First-principles data

When Ta5WPt2 (space group P-4m2) is calculated with HSE, the theoretical Eg is 0.00 eV.